Calculated properties

Q: What does TPSS give for ZrTaNb2 [P4/mmm]?
A: The formation energy is 0.1 eV/atom.

Q: What does DFT-HSE06 give for a neutral Br-on-S antisite (3-fold site) in monoclinic Bi2Br2MgMnS4 [C2/m] (supercell size: 30 atoms) (remark: not the ground state)?
A: The theoretical widest gap near the Fermi level is 1.360 eV, the theoretical gap between filled and empty levels is 0.545 eV, the net spin moment of the cell is 14 μB and the largest spin moment on one atom is 4.545 μB.

Task: estimate the DFT-HSE06 result for a neutral vacancy on the Mo sublattice (next to 6 C) in hexagonal C2Mo3N2Nb [P-6m2] (32-atom host supercell, chemical potentials taken from the elemental phases) (remark: doubtful: it includes the strain energy of another functional's geometry).
Answer: formation energy 6.9 eV

Task: estimate the HSE12s result for a neutral vacancy on the W sublattice in hexagonal N3NbTiW [P-6] (supercell size: 36 atoms) (remark: doubtful: the average over energy may be far from the value at the Fermi level itself, and can even change the other way).
Answer: density of states within about 0.4 eV of the Fermi level 0.115 states/eV per atom

Q: What does HISS give for triclinic AgBaF5 (001) [P-1] (film 7.6 angstroms in thickness)?
A: The theoretical smallest direct gap is 4.384 eV.

Task: estimate the MS1 result for tetragonal SZr [I41md].
Answer: theoretical widest gap near the Fermi level 0.218 eV and theoretical gap between filled and empty levels 0.218 eV
Measurements on SZr (NaCl type, Fm-3m) find a band gap of 0 eV (a metal, no gap).

Task: estimate the r2SCAN+D3(BJ)-ATM result for a neutral vacancy on the Pd sublattice in orthorhombic BrF3PdRb2 [Amm2] (supercell size: 28 atoms).
Answer: net spin moment of the cell 2 μB and largest spin moment on one atom 0.522 μB

Task: estimate the HISS result for Li replacing Ag in orthorhombic AgAuRhY [Pmmm] (on 1 of 8 sublattice sites) (remark: doubtful).
Answer: density of states within about 0.4 eV of the Fermi level 0.180 states/eV per atom